When a vdW bilayer of In2S3 with α-In2Se3-type layers stacked AbBcA BaCcB and their four-coordinate sides pointing away from each other (anion sites in capitals, lowest plane first, at a biaxial strain of -4%) is calculated with rev-vdW-DF2 with spin-orbit coupling (remark: not checked against measurements; a layer's own planes slip at some shifts, so it may keep its form only by symmetry), the atom-averaged electrostatic potential of the upper layer minus that of the lower layer is 12.6 mV.
We ran HSE06 on r2SCAN+rVV10 geometries on a 180°-rotated PbCl2 homobilayer of CdI2 type in the AbC AcB stacking (bottom-up stacking notation, uppercase anions) (remark: not checked against measurements) and found that its atom-averaged electrostatic potential of the upper layer minus that of the lower layer is -98.4 mV.